r2SCAN+rVV10 run on Bi2MnTeO14Se2 in P-31c finished: density = 5.71 g/cm³, energy above competing phases = 47 meV/atom, cohesive energy = 3.96 eV/atom